Task: estimate the HSE06 on r²SCAN geometries result for an O atom (bonded to 2 In and 1 Ga; 3.23 Å from the defect) at an O vacancy holding one H (charge +1; as H on metal; the missing O was bonded to 2 In and 1 Ga; nearest metals Ga at 1.7 Å, In at 2.2 Å, In at 2.3 Å, Zn at 2.7 Å and Zn at 3.5 Å) in a-InGaZnO (In:Ga:Zn = 4:2:3) (remark: such values missed their lab check; a learned potential made the glass).
Answer: ¹⁷O NMR quadrupolar coupling parameter C_Q 5.68 MHz

Q: What does rev-vdW-DF2 give for an ordered monolayer of the sulfonic acid C4H10O3S (R-SO3H → RSO3* + H*, R = butyl, H* on a surface anion) on anatase-type TiO₂ with a clean exposed (101) plane (grafting density 2.58 molecules/nm², 1 per simulation cell) (remark: this kind of calculation missed its lab check)?
A: The molecular layer thickness, taken as the vertical distance from the uncoated surface's top atom to the layer's top atom, H not counted is 4.7 Å.

Task: estimate the transition-state theory on rev-vdW-DF2//r²SCAN+rVV10 result for the reaction HfCl4 → HfCl3* + Cl* at a full inhibitor layer of (dimethylamino)trimethylsilane (bound by SiMe3(NMe2) → SiC5H14N* + ½ H2; 2.0 per nm²), less one molecule per cell, on pristine Mo(110) (at a gas pressure of 10 Pa, in a 1.54 nm² simulation cell) (remark: not checked against measurements; the product can fall back, so it assumes a further step that takes 1 s; with estimated vibrations).
Answer: log10 of the net rate per site in s⁻¹ at 150 °C, ignoring competing reactions -0.4, log10 of the net rate per site in s⁻¹ at 250 °C, ignoring competing reactions -0.3 and log10 of the net rate per site in s⁻¹ at 350 °C, ignoring competing reactions -0.2

Q: What does LAK on r²SCAN geometries give for an In atom (bonded to 6 O; 3.38 Å from the defect) at interstitial H (charge +1; as a hydroxyl; nearest metals Ga at 2.3 Å, Ga at 2.5 Å, Ga at 2.5 Å, In at 2.6 Å and Zn at 3.0 Å) in a-InGaZnO (In:Ga:Zn = 2:2:1) (remark: such values missed their lab check, which had only other elements; a learned potential made the glass)?
A: The ¹¹⁵In NQCC (C_Q) is -196 MHz.

Q: What does RPBE//rev-vdW-DF2 give for the dissociation of adsorbed CHOH into adsorbed HCO and H on Ni(111)?
A: The energy barrier for the surface reaction from the adsorbed initial state is 0.79 eV.

Q: What does HSE06 ΔSCF on r²SCAN+rVV10 geometries give for an O atom (bonded to C and Al; accepting 2 H bonds from N) of intact adsorbed AlMe2(OiPr) on a-Si₃N₄ surface at coverages of 4.3 nm⁻² for NH₂ and 4.3 nm⁻² for NH (surface coverage 0.86 nm⁻²) (remark: not checked against measurements; one small patch, and a learned potential made the glass; the surface is metastable, as it has a lower form)?
A: The O 1s binding energy shift relative to O bonded to C and Al in gas-phase AlMe2(OiPr) is -2.09 eV.

Q: What does B2GP-PLYP-D3(BJ)//ωB97X-D3(BJ) give for gaseous n-C3F7I (name: heptafluoro-1-iodopropane) (remark: not checked against measurements)?
A: The vertical electron affinity is 0.12 eV and the AEA is 1.48 eV.

Task: estimate the LAK result for the Cu-Au-Sn compound CuAuSn [I4/mmm, no. 139] (remark: not checked against measurements).
Answer: Fermi surface area (both spin channels included) 27.6 Å⁻², Fermi velocity averaged over the Fermi surface 12.1 ×10⁵ m/s and Fermi-level DOS per atom 0.276 states/(eV atom)

Q: What does DFT-HSE06 give for wurtzite Ga0.75Sc0.25N with In on 12.5% of the cation sites (stress-free, one quasi-random Ga30Sc12In6N48 cell) (remark: not checked against measurements)?
A: The c-axis longitudinal speed of sound under open-circuit conditions is 7.09 km s⁻¹.

Task: estimate the RPBE ΔSCF on r²SCAN+rVV10 geometries result for a surface Ni atom (bonded to 4 Si, and to O of the adsorbate; 0.1 Å above the adsorbate-free surface's top heavy atom) beside intact adsorbed HCOOH on bare NiSi(010), in the setting Pnma, whose b is the shortest axis (coverage 0.89 per nm²) (remark: its lab check passed, but had no case like this; the thin slab distorts; the surface is metastable, as it has a lower form; its calibration, in a metal, may not carry over).
Answer: Ni 2p3/2 BE (vs. EF, one-point calibration to experiment) 852.72 eV

Q: What does HSE06//r²SCAN+rVV10 give for the reaction H(surface) + 1/2 Cl2(g) → Cl(surface) + 1/2 H2(g) on Si(100)-(2×1), with one H on each dimer atom, after replacing 1.7 H per nm² by Cl (1.18 nm² cell) (remark: r2SCAN+rVV10 missed its lab check on metals)?
A: The avg. reaction energy, zero to current coverage is -1.63 eV.

Q: What does LAK on r²SCAN geometries give for an O atom (neighbours In at 2.12 Å (which has 6 O), In at 2.14 Å (3 O), Zn at 2.15 Å (4 O), In at 2.20 Å (5 O); 2.47 Å from the defect) at an O vacancy holding one H (charge 0; as H on metal; the missing O was bonded to 3 In; nearest metals In at 2.0 Å, In at 2.0 Å, In at 2.7 Å, In at 3.4 Å and In at 3.5 Å) in In-Zn-O in the amorphous phase (In:Zn at. ratio 2:1) (remark: not checked against measurements; a learned potential made the glass; it may ionize in a larger cell; this form is never the stable one in HSE06)?
A: The Fermi contact coupling A_iso of ¹⁷O is -31.0 MHz, the smallest-magnitude principal component of the oxygen-17 hyperfine interaction is -23.5 MHz, the principal ¹⁷O HFCC (middle in magnitude) is -23.7 MHz and the ¹⁷O hyperfine coupling Azz (largest-magnitude principal value) is -45.9 MHz.

Q: What does transition-state theory on r²SCAN+rVV10 give for HfCl4 adsorbed on a full inhibitor layer of bis(dimethylamino)dimethylsilane (bound by SiMe2(NMe2)2 + H* → SiC4H12N* + C2H7N; 1.8 per nm²), less one molecule per cell, on amorphous Al₂O₃ with 7.2×10¹⁴ OH/cm² (at a gas pressure of 10 Pa, in a 1.11 nm² simulation cell) (remark: not checked against measurements; one patch of a glass that a learned potential made; the slab has a lower form; with estimated vibrations)?
A: The log10 θeq of the intact molecule at 250 °C, neglecting reactions is 0.0.

Task: estimate the r²SCAN + dilute-defect thermodynamics with r²SCAN vibrations result for a native Al interstitial (Alᵢ) in Sc-Al compound ScAl [Pm3̄m, no. 221] (Al-Al split interstitial at an Al site, axis close to ⟨1-10⟩) (remark: not checked against measurements).
Answer: log10 of the equilibrium defect site fraction (per lattice site) at 400 °C, on-stoichiometry -21.5, log10 ceq (per lattice site) at 400 °C, Al-rich by 0.2 at.% -19.6 and log10 ceq (per lattice site) at 400 °C, Sc-rich by 0.2 at.% -23.2

Task: estimate the rev-vdW-DF2 on r²SCAN+rVV10 geometries result for one Rh atom on suspended single-layer 1H-MoS₂ containing one Mo vacancy (remark: the same calculation in r2SCAN+rVV10 missed its lab check).
Answer: −ΔE_ads at the most stable site, relative to the free atom 9.26 eV, transition-state energy for penetration relative to the free atom -5.72 eV, energy at the most stable site relative to an adatom on the pristine sheet -5.97 eV and energy of the penetration transition state referenced to the adatom on the pristine sheet -2.43 eV

Task: estimate the RPBE + harmonic transition-state theory on rescaled r²SCAN geometries and vibrations result for interstitial O diffusion in Ru (ruthenium) [P6₃/mmc, no. 194] (parallel to [001] (fastest direction), O₂ pressure of 1 bar, dilute-solution approximation, ignoring compound precipitation) (remark: the same calculation in r2SCAN missed its lab check on diffusivities; reaching this path from the most stable site may cost more).
Answer: log₁₀ of the permeability Φ (atoms m⁻¹ s⁻¹) at 100 °C -17.4, log₁₀ of the permeability Φ (atoms m⁻¹ s⁻¹) at 400 °C -1.8 and log₁₀ of the permeability Φ (atoms m⁻¹ s⁻¹) at 800 °C 5.5